Simulation summary

rev-vdW-DF2 run on ε-TaN(10-11), N-terminated, with one top-plane N replaced by Cu, Cu relaxes off the site (remark: metastable, as the impurity lies lower away from the site) finished: h_Cu above the clean-surface top atomic plane = 0.95 Å, Cu offset from the lattice site = 0.98 Å, shortest d(Cu–Ta) = 2.58 Å, shortest d(Cu–N) = 3.00 Å, Bader effective charge of Cu = -0.49 e, maximum host-atom displacement Δr_max = 0.08 Å